First-principles data

methylated a-SiO2 representing SiOCH, with surface densities of 2.8 nm⁻² for Si-CH3 and 1.4 nm⁻² for OH, full inhibitor layer of butyltrihydroxysilane (bound by Si(nBu)(OH)3 → SiC4H11O3* + H*, opening a bond of the surface), 1.45 nm² supercell, coverage of 2.8 molecules/nm²; ωB97M-V//r2SCAN+rVV10 (remark: r2SCAN+rVV10 missed its lab check on layers' densities and losses; one patch of a glass that a learned potential made; the slab may have a lower form); mean ΔEr per molecule -1.65 eV; re-adsorption reaction energy of the least strongly bound molecule -1.66 eV
Ru(10-15) slab with a C6H6 adsorbate layer, in-plane cell area 1.69 nm²; rev-vdW-DF2 (remark: not checked against measurements; at best metastable in rev-vdW-DF2; a forced packing, past saturation); mean energy of adsorption per adsorbed species at 3.5 nm⁻² (more negative = stronger binding, zero = unbound) -1.20 eV
thermal ALD of MoSi2 on Si-terminated hexagonal MoSi2(10-11) from MoO2Cl2, then SiHCl3, then H2, doses: 10 Pa for 2 s then 100 Pa for 10 s then 100 Pa for 10 s, with 5 s purges; a mean-field microkinetic model on rev-vdW-DF2 (worse than guessing on published processes) (remark: this model missed its lab check; some by-products' volatility is assumed; saturation is unsure, as dense layers rebuild the surface; no growth of MoSi2, with solid SiO2 favoured; that may be false, as this functional puts deposition too far uphill); net areal density of Mo atoms added per cycle at 200 °C 0.00 atoms/nm²; net areal density of Si atoms added per cycle at 200 °C 0.00 atoms/nm²; net areal density of Mo atoms added per cycle at 300 °C 0.0080 atoms/nm²; net areal density of Si atoms added per cycle at 300 °C 0.00 atoms/nm²
loss of one H atom from adsorbed RhH(CO)3 to the Rh(111) surface, leaving Rh(CO)3* and H*; optB88-vdW//rev-vdW-DF2 (remark: this method puts whole depositions too far uphill); surface reaction energy ΔE, each adsorbate in its own cell -0.31 eV
amorphous InGaZnO4 of low density (5.53 g/cm³), Ga atom (bonded to 5 O; 3.94 Å from the defect) at an O vacancy (charge 0; the missing O was bonded to 2 In and 1 Ga; nearest metals In at 1.5 Å, In at 2.0 Å, Ga at 2.9 Å, Ga at 3.2 Å and In at 3.2 Å); LAK on r2SCAN geometries (remark: such values missed their lab check; a learned potential made the glass); ⁷¹Ga quadrupolar coupling constant C_Q 22.9 MHz
transition state for the gas-phase ligand-exchange reaction WOCl4 + Zn(C2H5)2 → WO(C2H5)Cl3 + Zn(C2H5)Cl, on the singlet surface; ωB97X-V; breaking W–Cl bond length 2.45 angstrom; Mayer bond order of the breaking W–Cl bond 0.72; breaking Zn–C bond length 2.16 angstrom; Mayer bond order of the breaking Zn–C bond 0.45; r_W–C (forming bond) 2.49 angstrom; Mayer bond order (MBO) of the W–C bond being formed 0.54
anatase-structured TiO2, C2/m film in (101) orientation, strained -1% along both in-plane directions; r2SCAN+rVV10 (remark: not checked against measurements); average Ti bond length 1.939 angstrom; minimum Ti bond distance d_min 1.912 angstrom; effective coordination number of Ti 6; largest deviation of Ti from its ideal lattice site 0.03 angstrom; largest deviation of O from its ideal lattice site 0.02 angstrom
unimolecular gas-phase decomposition of GeCl2(C2H4) to GeCl2 + C2H4; CCSD(T)//ωB97X-D3(BJ) (remark: not checked against measurements); bond dissociation energy at 0 K 0.22 eV
IrIn2 (No. 70), crystal structure from r²SCAN, cell edges a, b, c in order of increasing length; HSE06 + Boltzmann transport with a constant mean free path (remark: the same calculation in r2SCAN missed its lab check); Hall carrier density at 295 K from the absolute value of the average Hall coefficient 5.73 ×10²² cm⁻³; Hall mobility per nanometre of carrier mean free path (T = 295 K) 0.759 cm²/Vs
clean monoclinic WO3(001), ordered monolayer of the sulfonic acid C6H6O3S (R-SO3H → RSO3* + H*, R = phenyl, H* on a surface anion), 3.69 molecules/nm², 2 per cell; rev-vdW-DF2 (remark: not checked against measurements; protons moved, so the layer isn't quite the equation's product); ΔE_rxn per molecule (vs uncoated surface + gas, negative if favourable) -1.52 eV; monolayer formation energy per unit area from the uncoated surface and the gas (negative if favourable) -5.6 eV/nm²
O vacancy with 2 added Cl atoms near the amorphous Al2O3/amorphous InGaZnO4 interface, within non-crystalline Al2O3, 0.6 Å from interface no. 1; HISS (remark: one site in one model; a lower structure may be missing; not checked against measurements); Eb relative to 2 free Cl atoms (positive if bound), at fixed charge q = +2 0.48 eV; binding energy of 2 Cl relative to free atoms (positive = bound), with the Fermi level at the valence band maximum of amorphous InGaZnO4 0.48 eV; energy released on binding 2 free Cl atoms, for EF at mid-gap of amorphous InGaZnO4 1.05 eV; binding energy against dissociation into 2 free Cl atoms (positive = bound), at EF = EC of amorphous InGaZnO4 4.61 eV
the gas-phase reaction HfCl2(NMe2)2 → HfCl2(NMe2) + NMe2; a collision-limit estimate on r2SCAN-D4//PBE0-D3(BJ) (remark: not checked against measurements); log10 of the upper-bound first-order rate constant (s⁻¹) in the high-pressure limit at 200 °C -21.9; log10 of the upper-bound first-order rate constant (s⁻¹) in the high-pressure limit at 300 °C -14.7; log10 of the upper-bound first-order rate constant (s⁻¹) in the high-pressure limit at 400 °C -9.7
Al7BN8 (No. 8), Zn atom occupying an Al lattice site, ordered alloy, Wyckoff position 4b, coordinated by 4 N at an average distance of 1.90 Å; HSE06 (remark: a further charge may be stable; not checked against measurements); lowest stable charge state -1 e
bare TiSi2 (C54) (001), HfCl4 adsorbed on a full inhibitor layer of trimethoxy(propyl)silane (bound by Si(nPr)(OMe)3 → SiC5H13O2* + CH3O*; 1.3 per nm²), less one molecule per cell,, at a gas pressure of 10 Pa, in a 1.57 nm² simulation cell; transition-state theory on optB88-vdW//r2SCAN+rVV10 (remark: not checked against measurements; the slab has a lower form; with estimated vibrations); log10(equilibrium coverage) of the molecularly adsorbed species at 250 °C, as a fraction of sites and with reactions neglected 0.0
the gas-phase dissociative ionization e⁻ + HfF2(OH) → HfF(OH) + F⁺ + 2 e⁻; ωB97M-V//ωB97X-D3(BJ) (remark: not checked against measurements); thermochemical threshold at 0 K 23.98 eV
fluorinated monoclinic ZrO2(-111), with 18.0 F per nm², reaction Zr* + F* + Hhfac(g) → Zr(hfac)* + HF(g) at a top Zr atom (originally bonded to already come out onto the surface, 6.4 Å from its site, and has 6 F), in a rebuilt form of the surface, 1.33 nm² cell; rev-vdW-DF2//r2SCAN+rVV10 (remark: not checked against measurements; the surface has many rebuilt forms, and lower ones may exist; the surface is metastable, as it has a lower form); energy of reaction for ligand uptake -0.22 eV
unsupported (011) nanosheet comprising 3 cationic layers of m-Hf0.5Zr0.5O2 (P21/c), alternating Hf/Zr atomic layers, clean surfaces; r2SCAN+rVV10 (remark: not checked against measurements; the k-mesh can miss a band edge); EEA from the bulk CB edge on the high-vacuum-level side of the film 2.92 eV; electron affinity measured from the bulk EC to the lower of the two surface vacuum levels 2.17 eV
a 4-atom Ag cluster on bare monoclinic HfO2(-111), lowest form found, unreacted with the surface; r2SCAN+rVV10 (remark: this method missed its lab check); cluster binding energy per atom vs. separated adatoms on the surface (positive = bound) 1.00 eV; single-atom removal energy, referenced to an isolated adatom on the surface 1.55 eV; formation energy per metal atom (reference: bulk metal) 1.19 eV; binding energy per atom relative to free atoms (positive = bound) 1.98 eV; binding energy relative to separate adsorbed clusters of 2 and 2 atoms (positive if bound) 0.62 eV
splitting of chemisorbed AlBrI2 into adsorbed AlBrI and an iodine adatom on Al-terminated Al3Ta(110); RPBE//rev-vdW-DF2; barrier height from the adsorbed reactant to the transition state 0.27 eV; TS energy vs. gas-phase reactant -1.30 eV
3C-SiC (F-43m), vacancy on Si's site, charge +2, no free-carrier scattering, 1e20 defects/cm³; HSE06 (partly with r2SCAN force constants) + T-matrix and Boltzmann transport (remark: the same calculation in r2SCAN missed its lab check on dopants that give free carriers; the defect's scattering is probably a little low; the change in the bonds probably reaches beyond the atoms calculated; rough, as its electronic state depends on the k-points; a lower structure may have been missed; this charge state may not be the stable one); mean defect scattering rate of 2 THz phonons 1.3 ns⁻¹; mean defect scattering rate of 3 THz phonons 7.6 ns⁻¹; mean defect scattering rate of 4 THz phonons 28 ns⁻¹; mean defect scattering rate of 6 THz phonons 180 ns⁻¹; mean defect scattering rate of 8 THz phonons 220 ns⁻¹; mean defect scattering rate of 12 THz phonons 130 ns⁻¹
mono-H-terminated Si(100)-(2×1) (one H bonded to each dimer atom), etch step (*Si)2SiCl2 → the surface without it + SiCl2(g) (SiCl2 leaving; once the site has reacted with 1 HCl), surface area of 1.18 nm² per cell; r2SCAN+rVV10 (remark: its electronic state is in doubt; the saddle may be that of another motion); ΔE_ZPE for the activation barrier -0.08 eV
gaseous TaF4(NHMe), name: tetrafluoro(methylamido)tantalum; ωB97M-V//ωB97X-D3(BJ); cation relaxation energy (E_relaxed − E_neutral geometry) -1.05 eV; energy of the relaxed anion relative to the anion at the neutral geometry -0.46 eV
ferroelectric LiNbO3 (No. 161), Al atom occupying a Nb lattice site; DD-RSH-CAM; transition level (4+/3+) above Ev 1.91 eV; transition level (4+/3+) below Ec 4.38 eV
dissociative electron attachment to gas-phase Ga(O2CH)3 forming O2CH⁻ and Ga(O2CH)2; r2SCAN-D4//ωB97X-D3(BJ) (remark: not checked against measurements); thermochemical threshold at 0 K 1.08 eV
amorphous In-Ga-Zn oxide (In:Ga:Zn = 3:1:2), O atom (bonded to 2 In and 2 Zn; 3.76 Å from the defect) at an O vacancy (charge 0; the missing O was bonded to 3 In; nearest metals In at 1.3 Å, In at 1.9 Å, In at 2.6 Å, In at 3.6 Å and Zn at 3.8 Å); HSE06 on r2SCAN geometries (remark: such values missed their lab check; a learned potential made the glass); C_Q(¹⁷O) 2.58 MHz
wurtzite ZnO with Be on 25% of the cation sites, (0001) film at +2% biaxial strain, one quasi-random Zn36Be12O48 cell; r2SCAN+rVV10; mean Bader net atomic charge on zinc 1.29 e; mean Bader net atomic charge on beryllium 1.77 e; mean Bader net atomic charge on oxygen -1.41 e
dissociative (e,2e) reaction of gas-phase MoCl4I leading to neutral MoCl4 and the I⁺ ion; B2GP-PLYP-D3(BJ)//ωB97X-D3(BJ) (remark: not checked against measurements; includes a large, rough spin-orbit shift); thermochemical threshold at 0 K 11.25 eV
bare Cu(111) surface, reaction HfCp(NMe2)3 → C11H22HfN3* + H* (by C-H scission; HfCp(NMe2)3 = (cyclopentadienyl)tris(dimethylamido)hafnium) at a full inhibitor layer of aniline (bound by aniline → C6H6N* + ½ H2; 5.4 per nm²), at a gas pressure of 10 Pa, in a 1.48 nm² simulation cell; transition-state theory on r2SCAN+rVV10 (remark: not checked against measurements; a surface atom is drawn up, over an unknown barrier; from a constrained structure, not a true saddle; the final products' energy is unknown; with estimated vibrations); log10 of the net rate per site in s⁻¹ at 150 °C, for this reaction in the absence of competing ones -33.9; log10 of the net rate per site in s⁻¹ at 250 °C, for this reaction in the absence of competing ones -27.9; log10 of the net rate per site in s⁻¹ at 350 °C, for this reaction in the absence of competing ones -23.8
isolated Al adatom on free-standing 1H-phase monolayer MoS2 with one S vacancy in the top surface, strained biaxially by +4% (tensile); r2SCAN+rVV10 (remark: this method missed its lab check); binding strength at the deepest site, measured from the isolated atom (positive if bound) 3.61 eV; ETS − E_free atom for penetration through the sheet -1.16 eV; energy at the most stable site relative to bulk Al 0.13 eV; saddle-point energy for Al permeation through the sheet, relative to bulk Al 2.57 eV; energy at the most stable site relative to an adatom on the pristine sheet -1.42 eV; energy at the through-sheet saddle point with respect to an adatom on the defect-free sheet 1.03 eV
adsorbed TiI4 on the distorted bare c-TaN(100) surface, non-dissociative adsorption, θ = 0.65 nm⁻²; r2SCAN+rVV10 (remark: distant slab atoms move, so it may depend on the cell's size; the thin slab distorts; the surface is metastable, as it has a lower form); energy cost of deforming the surface to its adsorbed geometry 1.50 eV; E_def(adsorbate) 3.08 eV; E_int between the deformed adsorbate and surface -10.01 eV; nonlocal dispersion component of E_ads -1.06 eV; adsorption-induced change in zero-point energy 0.02 eV; highest normal-mode wavenumber of the adsorbate in the harmonic approximation 239 cm^-1
gas-phase dissociation TaCl4(SMe)⁺ → TaCl3(SMe)⁺ + Cl; ωB97M-V//ωB97X-D3(BJ) (remark: not checked against measurements); fragmentation energy at 0 K 1.77 eV
single gas-phase pair of neutral Na and V atoms, for the lowest-energy unrestricted determinant found; scalar-relativistic r2SCAN; twice the total spin projection (2S_z) at 1.6 Å 4; twice the total spin projection (2S_z) at 1.8 Å 4; twice the total spin projection (2S_z) at 2 Å 4; twice the total spin projection (2S_z) at 2.2 Å 4; twice the total spin projection (2S_z) at 2.4 Å 4